Computed values

formula, space group, system, method, remark, result
"amorphous Si₂N₂O (NH₂: 1.7 nm⁻², OH: 3.4 nm⁻², NH: 3.4 nm⁻²)", -, "O atom (in CH3O3S, which has no bond to the surface; bonded to S; accepting an H bond from N, accepting an H bond from O; one of 3 alike) of reacted MeSO3H (split into CH3O3S (with no bond to the surface) and H (on N)), coverage 0.85 per nm²", r2SCAN ΔSCF on r2SCAN+rVV10 geometries, "not checked against measurements; one small patch, and a learned potential made the glass; the surface is metastable, as it has a lower form; other products may be lower", shift in oxygen 1s binding energy from that of oxygen bonded to sulfur in methanesulfonic acid vapor -2.25 eV; initial-state part of the O 1s shift (relative to O bonded to S in gaseous MeSO3H) -0.93 eV; final-state (screening) part of the O 1s shift (relative to O bonded to S in gaseous MeSO3H) -1.32 eV
chlorine ad-atom on a free-standing SnO sheet one layer thick, -, -, r2SCAN+rVV10, an unsure charge correction; such values missed their lab check, transition level ε(-1/-2) measured from the VBM 4.05 eV; transition level ε(-1/-2) measured down from the CBM -0.63 eV; (-1/-2) transition level referenced to vacuum -1.80 eV
Ti interstitial in a-W₃₉Si₂₃N₃₈, -, "relaxed from the largest voids, mean over sites", PBEsol on r2SCAN geometries, the same calculation in r2SCAN missed its lab check; a learned potential made the glass; the glass settled further at some sites; single hops understate the barrier to diffusion, energy barrier of the most facile single hop 1.85 eV
clean InP(111)A-(2×2) surface, -, "neutral C atom on P's site, 1.80 nm² cell", r2SCAN+rVV10, a carrier lies partly on the slab's underside; its electronic state is in doubt, Bader charge of the C atom (in the second atomic layer (a fourfold site)) -1.39 e
bilayer of GaSe-type GaInS2 (S-In-Ga-S from the bottom) on GaSe in AbbA BaaB stacking, -, "sites lettered from the bottom, anions in capitals, strained to a common lattice", rev-vdW-DF2, not checked against measurements; sensitive to the choice of valence shells, distance from the top atomic plane of the lower layer to the bottom atomic plane of the upper layer 3.137 Å
amorphous HfO₂ film on amorphous Al₂O₃, -, O atom (bonded to 2 Hf at 1.93 to 1.96 Å with an angle of 151°; 4.8 Å from the defect's centre; 4.7 Å into the amorphous HfO2 from the interface) at an O vacancy (charge 0; 0.5 Å into the amorphous HfO2 from the interface) in a stack, r2SCAN ΔSCF on HSE06 geometries, atoms' shifts narrowly missed their lab check; one small model of the interface, O 1s binding energy shift relative to the average inside the defect-free amorphous HfO₂ -0.35 eV
bare bixbyite Y2O3(111), -, "recoil ejection of O from the surface, kick along the outward normal to the O atom, which has 3 O-Y bonds to the surface and is outermost, 1.94 nm² cell at 0 K, one trajectory after a recoil of 10.19 eV", r2SCAN molecular dynamics, -, outward z-displacement of O at time 4.94 fs 0.54 Å; outward z-displacement of O at time 10.41 fs 1.07 Å; outward z-displacement of O at time 15.8 fs 1.51 Å; outward z-displacement of O at time 23.86 fs 2.04 Å; outward z-displacement of O at time 33.86 fs 2.57 Å; outward z-displacement of O at time 43.33 fs 3.01 Å
La₂O₃ glass, -, "reaction La-O + HCl → La-Cl + H-O of one molecule with one La-O bond, lowest found in a search over such bonds", r2SCAN+rVV10, this method missed its lab check on reaction energies; a learned potential made the glass; the search is unsure in glasses with a metal; the attacked bond doesn't fully break, reaction energy relative to the gas-phase molecule and the pristine glass (negative = exothermic) -2.91 eV
the reaction Rh(CH2CHCHCH2)(Cp)* → Rh(Cp)* + CH2CHCHCH2* on Rh(111) precovered with 10.2 O per nm², -, 1.57 nm² cell, r2SCAN+rVV10//rev-vdW-DF2, "the same calculation in rev-vdW-DF2 missed its lab check on clean surfaces' barriers; an adsorbate's ring lies on the surface, and has nearly left its metal; DFT didn't follow the whole path; the slab's lower magnetic state isn't used", activation energy from the adsorbed reactant 1.70 eV
"H-Si(100) surface (2×1, 1 H on each dimer atom)", -, "etch step (*Si)2(*SiH)Si(NH2) + HCl(g) → (*Si)2SiCl(NH2) + *SiH2 (HCl breaking the Si-Si dimer bond), 1.18 nm² cell", HSE06-D3(BJ)//r2SCAN+rVV10, not checked against measurements; a proton is already shared or passed in the adsorbed state, E_ads = E(surface + reactant) − E(surface) − E(reactant) -0.68 eV
amorphous In-Ga-Zn oxide (In:Ga:Zn = 3:2:1), -, "O atom (neighbours Ga at 1.88 Å (which has 4 O), In at 2.13 Å (6 O), In at 2.26 Å (6 O)), defect-free, quenched sample 5", r2SCAN, not checked against measurements; a learned potential made the glass, initial-state O 1s core-level shift (CLS) from the mean O binding energy in the defect-free film -0.04 eV
TiB2, P6/mmm, "Pt migration by the vacancy mechanism, on Ti's site, paired with a vacancy of Ti", r2SCAN, not checked against measurements; activation energies built on it missed their lab check, "barrier to migration parallel to the (001) plane 5.26 eV; upper bound on the barrier to 3D long-range migration, Em 8.94 eV; E_saddle,max (solute hops) − E_min (solute–vacancy pair) 2.15 eV"
clean AlN(112̄0) slab, -, "reaction GaCl3(g) → GaCl2* + Cl* (dissociative adsorption; GaCl2 goes to the Al atom and Cl to the N atom) at two bonded surface atoms (bare Al and bare N), 1.07 nm² cell", HSE06-D3(BJ)//r2SCAN+rVV10, "its k-points omit Γ, so the gap may be too wide", computed pre-reaction bandgap of the thin slab with surface states included 4.75 eV; ε_HOMO of the starting slab relative to the vacuum level -6.55 eV; lowest unoccupied energy level of the starting slab with respect to vacuum -1.80 eV; computed transition-state bandgap of the thin slab with surface states included 0.70 eV
the gas-phase oxidative addition Pt(CH3)2(CO) + CH3CH2I → Pt(C2H5)(CH3)2I(CO), -, -, transition-state theory with Eckart tunneling on ωB97M-V//ωB97X-D3(BJ), this method missed its lab check on rates; may be far slower at low pressure; backside and radical paths weren't searched, log10 of the per-collision reaction probability at 100 °C in the high-pressure limit -11.3; log10 of the per-collision reaction probability at 200 °C in the high-pressure limit -10.2; log10 of the per-collision reaction probability at 300 °C in the high-pressure limit -9.5; log10 of the per-collision reaction probability at 400 °C in the high-pressure limit -8.9
HfO₄Zr, #7, "sulfur-for-oxygen substitution (S_O), on the O site with 1 Hf + 2 Zr neighbours at a mean 2.11 Å, net spin 0 μB at charge 0 and 1 μB at charge -1, in a metastable form at charge 0", r2SCAN, the host also self-traps holes; such values missed their lab check, PL band width W(0 K) for hole capture by the -1 state 0.46 eV
"dimerized Ge(100) (2×1) fully covered by OH/H pairs, one per dimer, with the OH groups in line along one side of the row", -, "C atom (in C9H21O3Ti; bonded to H, O and 2 C; one of 3 alike) of the adsorbed product of the step O-H* + Ti(OiPr)4 → O-Ti(OiPr)3* + iPrOH, coverage 0.78 per nm²", r2SCAN ΔSCF on r2SCAN+rVV10 geometries, "its lab check passed, but had no case like this; the product may have lower forms", binding energy Eb of the carbon 1s level with respect to the vacuum level of the surface without adsorbates (calibrated to one measured line) 291.27 eV
"amorphous mixed oxide of indium, gallium and zinc in the atomic proportions 1:2:1", -, "36 Ga atoms, defect-free, quenched sample 5", HSE06 on r2SCAN geometries, such values missed their lab check; a learned potential made the glass, mean absolute ⁷¹Ga quadrupolar coupling constant C_Q over all sites 17.8 MHz; site-averaged magnitude of the ⁷¹Ga NMR quadrupolar coupling C_Q (27 sites with 4 O in the first coordination shell) 18.4 MHz; site-averaged magnitude of the ⁷¹Ga NMR quadrupolar coupling C_Q (9 sites with 5 O in the first coordination shell) 15.7 MHz
baddeleyite (O₂Zr), -, "molybdenum-for-zirconium substitution (Mo_Zr), in its lowest form at each charge", HSE06, the supercell may bias an open shell's anisotropy; not checked against measurements, "strain derivative of the defect formation energy, dE_f/dε, for biaxial tension in the (001) plane, q = +1, EF at the VBM 137 meV/%; first derivative of the defect formation energy with respect to tensile strain, [100] uniaxial stress, q = +1, Fermi level pinned at the top of the valence band 65 meV/%"
12-formula-unit anatase TiO₂ cell containing 4 Al_Ti and 2 oxygen vacancies (V_O), -, "one quasi-random cell, stress-free, space group P1, the ideal anatase cell's axes a ≤ b", r2SCAN+rVV10, this method missed its lab check, a-axis soft-mode contribution normalized to the a-axis ionic dielectric constant 0.11; ratio of the soft-mode dielectric strength to the ionic permittivity along b 0.16
homogeneous gas-phase protolytic reaction between MoH₃Cl and H₂ producing MoH₄ and HCl, -, -, r2SCAN-D4//ωB97X-D3(BJ), the same calculation in ωB97M-V missed its lab check on activation energies; the saddle lies below the separated products, "enthalpy of activation at 298 K (triplet pathway, from separated reactants) 140.4 kJ mol⁻¹"
monoclinic (P21/c) HfO2 with Y on 6.25% of the cation sites and compensating vacancies on 1.56% of the O sites, -, "clamped to the polar phase's (001) plane at +2% biaxial strain, in its own lowest orientation, one quasi-random Hf30Y2O63 cell", HSE06 on r2SCAN+rVV10 geometries, not checked against measurements, "highest occupied energy level vs. that of the ferroelectric Pca2_1 film, aligned on the anions 0.11 eV; CBM position referenced to the CBM of the polar Pca21 film, using anion alignment 0.23 eV"
non-crystalline InGaZnO₄ formed by cooling at 270 kelvin per picosecond, -, "O atom (neighbours Ga at 1.89 Å (which has 4 O), Ga at 1.91 Å (4 O), Ga at 1.98 Å (4 O); 1.68 Å from the defect) at an O vacancy (charge +2; the missing O was bonded to 1 In and 2 Ga; nearest metals Ga at 1.6 Å, Ga at 2.1 Å, In at 2.3 Å, In at 3.3 Å and Zn at 3.6 Å), 1 eV broadening, energy scale calibrated to ZnO's measured peak", r2SCAN with half a core hole, such values missed their lab check; a learned potential made the glass; includes a lasting rearrangement of the glass, onset energy of the oxygen K-edge NEXAFS spectrum at the 0.25 Mb level 532.27 eV; centroid energy of the O K-edge absorption spectrum between 528 and 548 eV 538.74 eV; 1st peak energy in O K-XANES (of 2 peaks) 536.1 eV; energy of the 2nd of 2 maxima in the oxygen K-edge X-ray absorption spectrum 542.3 eV
amorphous gallium-zinc oxide (1:1 Ga:Zn), -, "O atom (bonded to 1 Ga and 2 Zn; 3.05 Å from the defect) at interstitial H (charge -1; as H on metal; nearest metals Zn at 1.6 Å, Zn at 1.8 Å, Ga at 3.1 Å, Ga at 3.1 Å and Zn at 3.3 Å)", r2SCAN, such values missed their lab check; a learned potential made the glass; usually not the lowest form at this charge, ¹⁷O quadrupolar coupling constant C_Q 5.36 MHz; EFG asymmetry parameter η 0.27
Gd-doped antipolar orthorhombic Pbca Hf₀.₂₅Zr₀.₇₅O₂ with 6.25% Gd on the cation sites and 1.56% charge-compensating O vacancies on the O sites, -, "stress-free, one quasi-random Zr23Hf7Gd2O63 cell", r2SCAN+rVV10, -, cell volume normalised by the number of cation sites 33.92 Å3